DFT results

Compound; Method; Remark; E_form(As_Mo) with respect to AsH₃(g) − 3/2 H₂(g) and solid Mo [eV]; ΔE_seg (this site minus the equivalent site at 4.4 Å depth) [eV]
As in place of one Mo atom in the top plane of the Mo(110) surface; BEEF-vdW on rescaled rev-vdW-DF2 geometries; the same calculation in rev-vdW-DF2 missed its lab check on pure metals; -2.41; -2.13